Calculated properties

Formula & Space group & System & Theory & Remark & Eb (Marcus), hole capture, q = 0 [eV] \\
\hline
4H-SiC & No. 186 & Fe substitutional on Si (Fe_Si), Si_h site, net magnetic moment 3 μB when the charge is +1 and 4 μB when it is 0 & DD-r2SCAN & the spin is unsure; such barriers missed their lab check, and real ones can be far lower & 0.08 \\